Computed values

GdPt3Ge (space group #129) by PBE+U → unit-cell edge length a 5.750 Å, lattice parameter c 5.709 Å